DFT-r2SCAN gives W3Fe5 in P4/mmm (at p = 4.5 GPa) a relative change in volume ΔV/V_0 of -1.814 %.